[optB88-vdW//r²SCAN+rVV10] Ru (0001), bare, reaction [C4H7O2]* + Ru(EtCp)2 → EtCp* + [C4H7O2]Ru(EtCp)* (Ru(EtCp)2 = bis(ethylcyclopentadienyl)ruthenium) at a full inhibitor layer of butanoic acid (bound by nPrCOOH → C4H7O2* + ½ H2; 6.3 per nm²), less one molecule per cell,, 1.57 nm² surface unit cell (remark: not checked against measurements; from a constrained structure, not a true saddle): ΔE‡ relative to the separated reactants = 7.16 eV, ETS − EIS, with the adsorbed state as initial state (IS) = 7.86 eV
[optB88-vdW//r²SCAN+rVV10] W (110), bare, reaction Mo(cht)(CO)3 → Mo(cht)(CO)2* + CO* (Mo(cht)(CO)3 = tricarbonyl(cycloheptatriene)molybdenum) at a full inhibitor layer of bis(dimethylamino)dimethylsilane (bound by SiMe2(NMe2)2 → SiC4H12N* + C2H6N*; 1.3 per nm²), 1.48 nm² surface unit cell (remark: not checked against measurements; from a constrained structure, not a true saddle; the inhibitors move aside, over an unknown barrier; the top may be a constrained point on the way into the layer): ΔE‡ relative to the separated reactants = 1.45 eV, shift of the transition-state energy by the inhibitor, inhibited less uninhibited surface, each at its best site = 6.27 eV
[ωB97M-V//r²SCAN+rVV10] amorphous Si3N4 surface with 4.3 NH2 nm⁻² and 4.3 NH nm⁻², reaction N-H* + RuCpEt(CO)2 → N-RuEt(CO)2* + CpH (RuCpEt(CO)2 = dicarbonyl(cyclopentadienyl)(ethyl)ruthenium) at a full inhibitor layer of acetic acid (bound by AcOH + NH2* → C2H3O2* + NH3; 4.3 per nm²), 1.16 nm² surface unit cell (remark: not checked against measurements; its edge-sharing tetrahedra may be unusually reactive; one patch of a glass that a learned potential made; the slab has a lower form): ΔE‡ relative to the separated reactants = 2.30 eV, ETS − EIS, with the adsorbed state as initial state (IS) = 3.24 eV, shift of the transition-state energy by the inhibitor, inhibited less uninhibited surface, each at its best site = 1.03 eV, reaction energy to the adsorbed products, relative to the separated reactants = 1.21 eV, energy of the separated products relative to the separated reactants = 1.84 eV
[r²SCAN+rVV10] Mo (110), bare, reaction MoOCl4 → MoCl4* + O*, 1.12 nm² surface unit cell (remark: this method missed its lab check on barriers; a higher saddle may lie on the way; a structure isn't fully relaxed; an unconfirmed saddle): ΔE‡ relative to the separated reactants = -6.28 eV
[ωB97M-V//r²SCAN+rVV10] hydroxylated bixbyite In2O3(111) with 3.4 bridging OH/nm², reaction O-H* + MoO2Cl2 → O-MoO2Cl* + HCl (first ligand exchange), surface cell area 1.78 nm² (remark: r2SCAN+rVV10 missed its lab check on barriers): ΔETS with reactants at infinite separation as reference = -1.14 eV, reverse activation energy from the adsorbed products = 0.26 eV
[rev-vdW-DF2//r²SCAN+rVV10] amorphous Ta2O5 with 4.7 OH per 100 Å² of surface, reaction [C2H3O2]* + HfCl4 → Cl* + [C2H3O2]HfCl3* at a full inhibitor layer of acetic acid (bound by AcOH + OH* → C2H3O2* + H2O; 3.9 per nm²), less one molecule per cell,, 1.27 nm² surface unit cell (remark: not checked against measurements; from a constrained structure, not a true saddle; one patch of a glass that a learned potential made; the slab has a lower form): ΔE‡ relative to the separated reactants = -1.50 eV, ETS − EIS, with the adsorbed state as initial state (IS) = 0.20 eV
[optB88-vdW//r²SCAN+rVV10] Cu (111), bare, reaction [C5H9O2]* + Hf(NMe2)4 → NMe2* + [C5H9O2]Hf(NMe2)3* (Hf(NMe2)4 = tetrakis(dimethylamido)hafnium) at a full inhibitor layer of pivalic acid (bound by tBuCOOH → C5H9O2* + ½ H2; 3.4 per nm²), 1.48 nm² surface unit cell (remark: not checked against measurements; from a constrained structure, not a true saddle): ΔE‡ relative to the separated reactants = 1.42 eV, ETS − EIS, with the adsorbed state as initial state (IS) = 2.22 eV
[rev-vdW-DF2//r²SCAN+rVV10] model ruthenium native oxide, disordered RuO2 on Ru(0001), OH density 3.8 per nm², reaction [C2H3O2]* + Ru(tmm)(CO)3 → [C2H3O2]Ru(tmm)(CO)2* + CO (Ru(tmm)(CO)3 = tricarbonyl(trimethylenemethane)ruthenium) at a full inhibitor layer of acetic acid (bound by AcOH + OH* → C2H3O2* + H2O; 3.8 per nm²), less one molecule per cell,, 1.57 nm² surface unit cell (remark: not checked against measurements; an unconfirmed saddle; its electronic state is in doubt; one patch of a glass that a learned potential made; the reference layer relaxed to a lower form): ΔE‡ relative to the separated reactants = 1.55 eV, ETS − EIS, with the adsorbed state as initial state (IS) = 2.16 eV